Simulation summary

| crystal | symmetry | system | method | remark | result |
|---|---|---|---|---|---|
| NiIrGe2 | P21/m, #11 | - | r²SCAN | - | compression modulus 168 GPa |
| Cs3Zn3As2P | Cmcm, #63 | (201)-oriented surface | r²SCAN | - | surface formation energy 0.3 J/m2 |
| Gd2Ge2O7 (gadolinium pyrogermanate) | P41212, #92 | - | BEEF-vdW | - | ΔE_f -2.6 eV per atom |
| Nb3WSe8 | P63/mmc, #194 | (0001)-oriented surface | vdW-DF-cx | - | WF 5.6 eV |
| pyrochlore Pb2Ir2O7 | - | (110)-oriented surface | r²SCAN | - | WF 5.1 eV |
| KNa2Sb | Fm-3m | (331) surface | r2SCAN+rVV10 | - | surface formation energy 0.5 J/m2 |
| Na6Sr4TaSbO12 | F222, #22 | - | r²SCAN | - | ΔE_f -2.4 eV per atom |
| InGaAl2Te6 | P21, #4 | - | a search for surface states (r2SCAN) | - | calculated band gap narrowing due to unoccupied surface states 0.00 eV; calculated energy by which filled surface states extend into the bandgap 0.04 eV; calculated energy range of the band gap covered by surface states 0.04 eV |
| Zn2Ti3Nb2N4 | R-3m, #166 | (0001)-oriented surface | r²SCAN | - | surface formation energy 0.9 J/m2 |
| VNiB3 | Cmcm, #63 | - | r²SCAN | - | mass density 6.02 g/cm³; energy relative to competing phases -3 meV/atom; atomisation energy per atom 6.15 eV per atom; electronic density of states at the Fermi level N(E_F) 0.37 per eV per atom |
| BeSi4O9 | C2, #5 | - | derived from a search for surface states (r2SCAN) | - | surface-to-bulk band gap ratio (semilocal DFT) 86 % |
| KZr2N2Se2 | R-3m, #166 | (01-18)-oriented surface | r²SCAN | - | surface formation energy 0.5 J/m2 |
| TiSeS | Pmn21, #31 | (001)-oriented surface | r2SCAN+rVV10 | - | surface formation energy 0.2 J/m2 |
| N2H8ThW6S20Br8Cl6 | P-1, #2 | (001)-oriented surface | r2SCAN+rVV10 | - | depth of the conduction band minimum below the vacuum level in semilocal DFT 2.54 eV; ionization potential (semilocal DFT) 4.86 eV |
| V2O4(SeO3) | P212121, #19 | (001)-oriented surface | r²SCAN | - | surface formation energy 0.1 J/m2 |
| beta-hafnium nitride bromide | - | - | r²SCAN | - | compression modulus 40 GPa |
| Ba2MnO3 | C2/c | (10-1) surface | PET-MAD, on structures that it relaxed and DFT didn't | on (10−1), next to Mn | dissociation barrier of adsorbed H2 (MLIP, on MLIP-relaxed structures) 0.12 eV; energy of the H2 dissociation transition state, optimised and evaluated with a machine-learned interatomic potential -0.52 eV |
| Ta4W4InSe | I4mm, #107 | - | GGA-PBEsol | - | cell volume per atom 18 A^3/atom |
| Ca3LaAsTe2Se | R3m, #160 | - | G0W0 with spin-orbit coupling | - | calculated bandgap energy 1.9 eV |
| KY2CuS4 | Cmcm, #63 | (130)-oriented surface | r²SCAN | - | E_vac − E_VBM 4.4 eV |
| karrooite (magnesium dititanate) | Cmcm, #63 | - | r²SCAN | - | ion-clamped dielectric constant (r²SCAN) 4.70 |
| Ag2S2O7 (silver pyrosulfate) | C2/c, #15 | - | r2SCAN+rVV10 | - | ΔE_f -1.1 eV per atom |
| Cu3Se2 | P-421m | (301) surface, slab: large | RPBE | - | RPBE-calculated hydrogen adsorption energy ΔE_H* 0.27 eV; energy of adsorption of CO (GGA-RPBE) -0.37 eV; RPBE adsorption energy difference ΔE_H − ΔE_CO 0.64 eV |
| Ba6Ca2Bi3AsSe2 | C2 | - | r²SCAN | - | mass density 5.44 g/cm³; energy relative to competing phases 61 meV/atom; atomisation energy per atom 3.73 eV per atom |